Simulation summary

At the DFT-HSE06 level, B2C18O4F12 in No. 14 shows a calculated band gap of 1.8 eV.
At the DFT-r2SCAN level, NbPtGe in No. 62 shows a volume of 16 Å³ per atom.
At the DFT-HSE06 level, Ag3PSe4 in Pmn21 shows a calculated band gap of 1.3 eV.
At the DFT-r2SCAN level, Ti6Pd7Al16(331) surface in No. 225 shows a surface energy of 1.7 J/m².
According to DFT-r2SCAN, Sc17HfB36(10-14) surface in No. 166 has a work function of 3.9 eV.
At the DFT-r2SCAN level, LaScGe3 in No. 194 shows a volume of 22 Å³ per atom.
According to QSGW with the vertex, YInS3 in No. 11 has a band gap by QSGW with the vertex of 3.74 eV and a least direct gap by QSGW with the vertex of 3.78 eV.
According to r2SCAN+rVV10, ScInS3 in No. 2 has a density of 3.74 g/cm³, an energy above competing phases of 73 meV/atom and a cohesive energy of 4.64 eV/atom.
According to DFT-r2SCAN, Heusler Cu2HfAl in No. 225 has a density of 9.45 g/cm³, a cohesive energy of 4.79 eV/atom and a states at Fermi level of 0.283 per eV per atom.
At the DFT-r2SCAN level, the (120) surface of NaCu7Ga8O16 in C2/m shows a surface energy of 0.8 J/m².
At the DFT-r2SCAN level, Cl in an interstitial position in Ni8GeSi7 in No. 2 (remark: with the framework broken) shows a binding energy of one added Cl atom of -4.54 eV.
According to DFT-r2SCAN, Cs2Rb4O in No. 139 has a formation energy of -0.4 eV per atom.